Simulation summary

At the HSE06 level, BaPb2N2 (space group P-3m1) (on the lattice of BaCd2N2) shows a mean distance to the closest neighbouring atom of 2.486 Å and a mean bond length between the Pb site and its 4 nearest neighbours of 2.615 Å.
At the r²SCAN level, ScHf2N2 (space group Immm) (on the lattice of ScTi2N2) shows a mean distance to the closest neighbouring atom of 2.095 Å and a mean bond length between the Hf site and its 4 nearest neighbours of 2.133 Å.